A (041) slab of orthorhombic I3LaSe2Sn2 (space group Cmcm) was studied in r²SCAN, where its surface energy equals 0.1 J/m².
Within r²SCAN+rVV10, a (001) slab of tetragonal CN2ORbSc (space group P4/nmm) is found to have a surface energy of 0.3 J/m².